Computed values

Q: What does BLYP give for Pd2AlSn in P21/c?
A: The density of states within about 0.4 eV of the Fermi energy is 0.294 states/eV per atom.